First-principles data

We ran r2SCAN meta-GGA on rhombohedral CuNb₂Ti in R3̄m and found that its volume per atom is 16.1 Å³/atom.
We ran G0W0 with spin-orbit coupling on tetragonal Al₂Mg₂N₄Sr in P4/m and found that its calculated band-gap energy is 4.34 eV.